When RuPt2Sn4 in R-3m is calculated with DFT (r2SCAN), the Ru 4d projected DOS at the Fermi level (states/eV per Ru atom) is 1.10, the Pt 5d projected DOS at the Fermi level (states/eV per Pt atom) is 0.25, the Sn 5s projected DOS at the Fermi level (states/eV per Sn atom) is 0.063 and the Sn 5p projected DOS at the Fermi level (states/eV per Sn atom) is 0.24.
We ran DFT (r2SCAN) on the 237Np Mössbauer resonance in Np3S5 in Pnma and found that its ⟨δ⟩ relative to NpAl2 is 18 mm/s.